Computed values

According to r2SCAN50, K3As (P63/mmc) (on the lattice of K3P) has a theoretical energy gap of 2.7 eV.
According to DFT-r2SCAN, CaIn₂SnO₆ (calcium indium tin oxide) (R3, rhombohedral) (-0.75% (101̄0) biaxial strain) (remark: without LO-TO splitting) has a highest phonon wavenumber at q = 0 (without LO–TO splitting) of 624 cm⁻¹.
At the DFT-r2SCAN level, Ga₂Al₂PSb₃ (P3m1, trigonal) shows a D_calc of 4.577 g/cc, an average nearest-neighbour interatomic distance of 2.546 Å, a cell parameter a of 4.216 Å, a unit cell dimension c of 13.90 Å and a Sb-site bond length averaged over the 4 nearest neighbours of 2.627 Å.
According to GLLB-SC, GaPSSe₃ (P1, triclinic) (+0.5% (001) biaxial strain) has a theoretical energy gap of 3.0 eV.
At the DFT-HSE06 level, Rb2Zn2OSe2 (C2/m) shows a theoretical energy gap of 3.0 eV.
According to PET-OMat-S (machine-learned potential), Pt3Ge (Pm-3m) (on the lattice of Ni3Ge) (remark: without LO-TO splitting) has a highest phonon wavenumber at q = 0 (without LO–TO splitting) of 351 cm⁻¹.
At the DFT-HSE06 level, Li₂YBiTe₄ (lithium yttrium bismuth telluride) (P2/m, monoclinic) shows a theoretical energy gap of 1.8 eV.
According to DFT-r2SCAN, hexagonal titanium diboride (+2.4% biaxial strain parallel to (101̄0), zero out-of-plane strain) has an average nearest-neighbour interatomic distance of 1.967 Å, a d_min(B–first shell) of 1.750 Å and a d_max from B to its first coordination shell of 1.776 Å.
At the DFT (LDA) level, CoGaSn (F-43m) shows a lowest q = 0 optical phonon frequency ν_opt (minus sign if imaginary) of 166.3 cm⁻¹.
According to vdW-DF2, LaAuGa₂ intermetallic (R3̄m, rhombohedral) (remark: without LO-TO splitting) has a highest phonon wavenumber at q = 0 (without LO–TO splitting) of 142 cm⁻¹.
At the DFT (LDA) level, Al₂AsSb (Pmn2₁, orthorhombic) (external pressure of 3 GPa) shows a theoretical smallest valence-to-conduction band gap at the same k-point of 0.658 eV.
At the r2SCAN+D3(BJ) level, YHTe2 (P21/m) shows a V/N of 30 Å³/atom.
According to DFT-PBEsol, MgBeZn₂O₄ (magnesium beryllium zinc oxide) (I4̄2m, tetragonal) has a V/N of 10 Å³/atom.
According to DFT-r2SCAN, Ta2Ge (I4/mcm) (on the lattice of Hf2Ge) has a theoretical energy gap of 0.0 eV. Experimentally, unstrained Ta2Ge (phase not stated) has a band gap of 0 eV (a metal, no gap).
At the DFT (LDA) level, YSbO₂F₂ (P4̄m2, tetragonal) shows a m_h* (harmonic average over directions) of 1.143 m0.
At the TM level, 8H-ZnS (P63mc) (+0.8% biaxial strain in the (11-20) plane) shows a theoretical energy gap of 2.2 eV. When unstrained ZnS (8H, P63mc) is measured, the band gap is 3.83 eV.
According to PBEsol+D3(BJ), CuAu-ordered Ga₂AsP (1/1 superlattice) has a V/N of 21 Å³/atom.
At the DFT-PBEsol level, Rb₂CaMgBi₂ intermetallic (P4̄m2, tetragonal) shows an average electron effective mass of 0.09 m0.
At the LDA (VWN) level, TaMoRh6 (P-6m2) shows a theoretical energy gap of 0.0 eV.
At the DFT-r2SCAN level, HfTa2V3N6 (P-6m2) (remark: doubtful: two programs disagree under PBEsol) shows a D_calc of 11.02 g/cc.
At the BEEF-vdW level, MgBeGe2As4 (I-4) (remark: without LO-TO splitting) shows a highest phonon wavenumber at q = 0 (without LO–TO splitting) of 462 cm⁻¹.
According to DFT-PBEsol, Ca3Sc4O9 (R3) has a stiffness matrix element C33 of 287.0 GPa, a stiffness matrix element C44 of 38.95 GPa, a Poisson's ratio (Voigt–Reuss–Hill average) of 0.313, a polycrystalline longitudinal sound velocity of 7.864 km/s, a shear sound speed (polycrystalline) of 4.104 km/s and an elastic-constant Debye temperature T_D of 585.5 K.
According to HISS, LaYAg2Te4 (P21) has a V/N of 32 Å³/atom.
According to DFT-HSE06, Sr₃ZnO (strontium zinc oxide) (Pm3̄m, cubic) has a D(E) averaged from about 0.2 eV below to about 0.2 eV above E_F of 0.636 states/eV per atom.
At the DFT-r2SCAN level, FeAlGe (iron aluminum germanide) (P4/nmm, tetragonal) shows a formation enthalpy of -0.1 eV/atom.
At the DFT-HSE06 level, Cd2HgZnSTe3 (Amm2) shows an average electron effective mass of 0.10 m0.
According to DFT-PBEsol, Cd₂Fe₃Si (cadmium iron silicide) (R3̄m, rhombohedral) has a net magnetic moment μ of 1.0 Bohr magnetons per atom.
According to DFT-r2SCAN, CsInCl₃ (cesium indium chloride) (R3̄, rhombohedral) has an ε_∞ (isotropic average) of 3.536 and a static refractive index n(0) averaged over directions of 1.880.
At the SevenNet-l3i5 (machine-learned potential) level, La₂AgGa₃ intermetallic (Cm, monoclinic) shows a formation enthalpy of -0.6 eV/atom.
According to PET-OMat-S (machine-learned potential), Sc₆Ir₃CuAg₂ intermetallic (Immm, orthorhombic) has a bulk elastic modulus of 120 GPa.
According to DFT-HSE06, Zn₃S₂Te (I4̄m2, tetragonal) (+3.6% (001) biaxial strain) has a theoretical energy gap of 2.2 eV.
According to BLYP, zinc-blende boron phosphide (F4̄3m, cubic) (under uniaxial strain of +2% in the [110] direction, other dimensions fixed) has a lowest q = 0 optical phonon frequency ν_opt (minus sign if imaginary) of 743.7 cm⁻¹, an ε_∞ (isotropic average) of 8.849 and a static refractive index n(0) averaged over directions of 2.975. When unstrained BP (F-43m) is measured, the electronic permittivity is 7.8 (300 K) and the refractive index is 3.